{"compound": "a-InGaZnO4 obtained at a quenching rate of 270 K ps⁻¹", "system": "O atom (bonded to 1 In, 1 Ga and 1 Zn; 2.33 Å from the defect) at interstitial H (charge +1; as a hydroxyl; nearest metals Ga at 2.3 Å, Ga at 2.5 Å, In at 3.2 Å, Ga at 3.4 Å and In at 3.5 Å)", "method": "HSE06 on r2SCAN geometries", "remark": "such values missed their lab check; a learned potential made the glass; includes a lasting rearrangement of the glass", "¹⁷O quadrupolar coupling constant C_Q [MHz]": -3.97}